Computed values

rhombohedral ZnGe(BO3)2 (space group R-3), temperature: 300, grain: 20; DFT (r2SCAN); c-axis lattice thermal conductivity at 300 K from the Boltzmann transport equation with r2SCAN: 8.77 W/(m·K)
monoclinic Dy6CdTiO12 (space group Cm); DFT (r2SCAN); volume: 14 A^3/atom